{"compound": "NbP(112̄0)", "space_group": "P6̄m2, No. 187", "system": "8.2-Å-thick slab", "method": "r²SCAN", "WF [eV]": 4.00}